Computed values

orthorhombic Ti₃Ni₄Ge₂Si₂ [Immm], +1% biaxial strain in the (001) plane; r²SCAN; density of states N(E) averaged over approximately EF ± 0.4 eV 0.507 states/eV per atom; strain-induced change in total energy 2.826 meV atom⁻¹; average in-plane stress (tensile positive) 3.536 GPa
cubic Rb₂LiAlH₆ [Fm3̄m]; HSE06+BSE; exciton binding energy (lowest direct state) 0.594 eV; reflectance at 589 nm 12.42 %; n at 589 nm 2.089
hexagonal Sc₂TiO [P6₃/mmc]; PBEsol+DMFT; maximum long-time d-shell magnetic moment in the paramagnetic phase 0.203 Bohr magnetons; largest instantaneous d-electron local moment 1.681 Bohr magnetons; quasiparticle mass renormalisation 1.110
ScRhGeAl4 [P4/mmm]; PET-OMat-S (machine-learned potential); E_f -0.59 eV atom⁻¹